Simulation summary

1. Ba2HgS3 in Pnma, (001) surface, ending in Ba over S and, on the other side, ending in Hg over S: r2SCAN+rVV10 mean E_surf 0.55 J m-2, occupied surface-state energy referenced to the valence band top 0.15 eV, mean surface stress (fxx + fyy)/2 (tension positive) 0.5 N/m
2. rhombohedral In1 S6 Sc1 Y2 in R3, N_S center, 9b (0.04 0.68 0.27), allowed μi giving the lowest defect E_form: r2SCAN with HSE06 band edges (remark: further charges may be stable) defect formation energy at the valence band maximum (q = +3) 0.50 eV, defect formation energy at the valence band maximum (q = +1) 1.65 eV, defect formation energy at the valence band maximum (q = -1) 3.69 eV
3. hexagonal La5 Pb3(10-10) surface in P6_3/mcm, outermost layer La, subsurface La and Pb: DFT (r2SCAN) work function Φ 2.79 eV
4. tetragonal Ag1 La1 O1 Te1 in P4/nmm, Va_La center: r2SCAN with HSE06 band edges (0/-1) acceptor level above the valence band 0.03 eV, (0/-1) acceptor level below the conduction band 2.37 eV, (-1/-2) double acceptor level above the valence band 0.10 eV, (-1/-2) double acceptor level below the conduction band 2.30 eV, (-2/-3) triple acceptor level above the valence band 0.23 eV, (-2/-3) triple acceptor level below the conduction band 2.17 eV
5. tetragonal Ag1 B1 Se2 in I-42d, Be_B center, growth conditions giving the lowest defect formation energy: r2SCAN with HSE06 band edges formation energy for EF in the middle of the band gap -0.69 eV
6. NbMnGe in P-62m, (11-21) surface, ending in MnGe over Nb: DFT (r2SCAN) work function Φ 4.36 eV
7. rhombohedral Bi6 O12 W1 in R-3, Bi_i center: hybrid DFT (HSE06) (+3/+1) transition level above the valence band 2.02 eV, (+3/+1) transition level below the conduction band 1.31 eV, (+1/-1) transition level above the valence band 2.36 eV, (+1/-1) transition level below the conduction band 0.97 eV
8. 4H-SiC, (C_Si + N_i) complex: hybrid DFT (HSE06) (remark: C_Si–N_i(-1) can rearrange into a lower defect; C_Si–N_i can rearrange into a lower defect; N_i can rearrange into a lower defect) pair binding energy for C_Si× + N_i′ -> (C_Si–N_i)′ (energy cost of separating the pair) 1.80 eV
9. tetragonal SiS2 in I-42d, F on S's site, in the growth that favours it most: r2SCAN with HSE06 band edges defect formation energy at the valence band maximum (q = +1) -0.39 eV, defect formation energy at the valence band maximum (q = 0) 1.65 eV, defect formation energy at the valence band maximum (q = -1) 4.65 eV, defect formation energy at the valence band maximum (q = -2) 8.89 eV, defect formation energy at the valence band maximum (q = -3) 13.35 eV
10. monoclinic Bi1 In3 Te6 in P2_1/m, Te_i center, growth conditions giving the lowest defect formation energy: r2SCAN+rVV10 with HSE06 band edges (remark: further charges may be stable) formation energy for EF in the middle of the band gap 0.65 eV
11. tetragonal B2 Ge1 Mn5(101) surface in I4/mcm, outermost layer Mn, subsurface Ge and, on the other side, outermost layer B, subsurface Mn and Mn: DFT (r2SCAN) mean E_surf 2.11 J m-2, mean surface stress (fxx + fyy)/2 (tension positive) 1.1 N/m
12. cubic Mg23 Sr6(111) surface in Fm-3m, outermost layer Mg, subsurface 3 Mg and, on the other side, outermost layer 3 Mg, subsurface 3 Sr: DFT (r2SCAN) mean E_surf 0.68 J m-2, mean surface stress (fxx + fyy)/2 (tension positive) 0.4 N/m